Computed values

the reaction Ru(Me-amd)2(CO)2* → Ru(Me-amd)2(CO)* + CO* on Ru(0001) precovered with 5.0 CH3 per nm² (1.59 nm² cell, Me-amd: N,N'-dimethylacetamidinate) was studied in harmonic transition-state theory on r2SCAN+rVV10//rev-vdW-DF2 (remark: the same calculation in rev-vdW-DF2 missed its lab check on clean surfaces' barriers; any barrier to entering the layer is left out; may be too fast, as any rise to the separated fragments isn't counted), where its log10 of the reactive sticking probability at 300 °C, assuming no blocking by the layer equals 0.0.